Calculated properties

With PBEsol on r2SCAN geometries, we obtain for the Rh_{Ni} defect in Al3Ni2 in No. 164 (chemical potentials bounded by the elemental phases or spontaneous vacancy formation, competing compounds not considered) (remark: not checked against measurements) a dissolution energy of Rh from bulk Rh (Ni-rich) of -0.41 eV and a dissolution energy of Rh from bulk Rh (Al-rich) of -1.96 eV.